First-principles data

crystal	space group	method	result	experiment
Mg₂ZnO₃	P-3m1, #164	AFQMC on cohesion (against r²SCAN)	correction by AFQMC to the cohesive energy -0.07 eV per atom	-
K2V3O8	P4bm	DFT-r2SCAN	volume 16 Å³/atom	-
GeSeS	I2₁2₁2₁, #24	G0W0 with the Bethe-Salpeter equation (from r²SCAN)	energy of the lowest direct exciton by G0W0 and the Bethe-Salpeter equation 3.20 eV; computed binding energy of the exciton that the optical gap counts 0.30 eV	-
Th₅PSe₄	I4/mmm, #139	the RPA on the volume (on r²SCAN's orbitals)	volume by the RPA 25.57 Å³ per atom	-
Ba₂PbO₃	P-1, #2	DFT-HSE06	Young's modulus in HSE06 42 GPa; shear modulus in HSE06 16 GPa; bulk modulus 30.9 GPa	-
Cu3Au-type MnZn₃	-	DFT-r2SCAN	magnetic moment 0.0 μB/atom	-
Y4Ni2Zn3	P2/m	DFT-r2SCAN	formation energy -0.4 eV/atom	-
Pb₄SnTe₅	R-3m, #166	r²SCAN+rVV10	computed least direct gap 0.78 eV	Pb0.8Sn0.2Te (alloy, Fm-3m): band gap = 0.21 eV (300 K, p-type, near-surface region, from extrapolation of capacitance curve, electrolyte capacitance-voltage)